Computed values

Compound; Symmetry; System; Method; Remark; Result
ordered MoP₁.₅As₀.₅; Cm; (010) surface plane, 9.4 Å thick film; DFT-LDA; -; density of states N(E) averaged over approximately E_F ± 0.2 eV 0.697 states/eV per atom
Co₂Ni; I4/mmm; (110) surface plane, 3.4 Å thick film; DFT (PBEsol); -; "density of states N(E) averaged over approximately E_F ± 0.2 eV 1.386 states/eV per atom; degree of spin polarisation around E_F -74.40 %; maximum spin magnetic moment on a single atom 1.854 μB"
W3Ag2; C2/m; (110) surface, 8.4 Å film; r2SCAN meta-GGA; -; density of states N(E) averaged over approximately E_F ± 0.2 eV 0.873 states/eV per atom
NpPd₂Si₂; I4/mmm; (100) surface plane, 4.0 Å thick film; HSE06 hybrid DFT; not the ground state; "density of states N(E) averaged over approximately E_F ± 0.2 eV 0.533 states/eV per atom; degree of spin polarisation around E_F 4.02 %; maximum spin magnetic moment on a single atom 3.766 μB"